Ag4Zn in C2/m
functional: DFT-PBEsol
elastic Debye temperature: 215.6 K

Cd4Zn2S3Te3 in Cm
functional: Stillinger-Weber (force field)
elastic Debye temperature: 245.6 K

LaCuHf2N4 in Cmcm
functional: DFT-r2SCAN
elastic Debye temperature: 489.0 K

W2S5O in I4/mmm
functional: SOGGA
elastic Debye temperature: 353.1 K

HfZr2N3 in P21/m
functional: DFT-PBEsol
elastic Debye temperature: 595.6 K

TaIr2RuSi2 in I4mm
functional: DFT-r2SCAN
elastic Debye temperature: 421.6 K

HfTaSi in Ima2
functional: DFT-r2SCAN
elastic Debye temperature: 410.5 K

CaLa2Ru in C2/m
functional: DFT-PBEsol
elastic Debye temperature: 167.6 K

Tl2PdHgCl6 in C2/m
functional: DFT-PBEsol
elastic Debye temperature: 112.3 K

V8Ga2PbSi in I4/mmm
functional: PET-OMAD-S (machine-learned potential)
elastic Debye temperature: 390.9 K

BaMg in Pmma
functional: DFT-r2SCAN
elastic Debye temperature: 171.0 K

Sr2Au3Al in Pmm2
functional: DFT-r2SCAN
elastic Debye temperature: 162.2 K

Pt5NiCu6 in Immm
functional: DFT-PBEsol
elastic Debye temperature: 296.3 K

Ba6Au3SbAs2 in Immm
functional: DFT-r2SCAN
elastic Debye temperature: 178.2 K

ScNb2O6 in P21/c
functional: DFT-PBEsol
elastic Debye temperature: 612.9 K

Ga3BP4 in Pmm2
functional: PET-OMAD-S (machine-learned potential)
elastic Debye temperature: 475.1 K